{"compound": "amorphous Ga-Zn oxide (Ga:Zn = 2:1)", "system": "Zn atom (bonded to 4 O; 3.57 Å from the defect) at an O vacancy holding one H (charge -1; as H on metal; the missing O was bonded to 3 Ga; nearest metals Ga at 1.5 Å, Ga at 1.7 Å, Ga at 2.1 Å, Zn at 3.6 Å and Ga at 3.6 Å)", "method": "HSE06 on r²SCAN geometries", "remark": "such values missed their lab check; a learned potential made the glass; metals trap two of the electrons", "quadrupole coupling C_Q of ⁶⁷Zn [MHz]": 17.5}
{"compound": "amorphous multicomponent oxide with In, Ga and Zn cations in a mole ratio of 1:1:4", "system": "Zn atom (with a share of the trapped electrons; neighbours O at 1.87, 2.00 and 2.49 Å; nearest metal Zn at 2.48 Å; 1.58 Å from the defect) at an O vacancy with one H 3.8 Å away (charge -1; as H on metal; the missing O was bonded to 1 In, 1 Ga and 2 Zn; the metals nearest to the vacant site are Zn at 1.6 Å, In at 1.6 Å, Zn at 2.1 Å, Zn at 2.4 Å and Ga at 2.9 Å)", "method": "LAK on r²SCAN geometries", "remark": "such values missed their lab check; a learned potential made the glass; it may ionize in a larger cell; metals trap two of the electrons, and in HSE06 such forms are almost never as stable as charge +1", "quadrupole coupling C_Q of ⁶⁷Zn [MHz]": 40.4, "field-gradient asymmetry η": 0.50}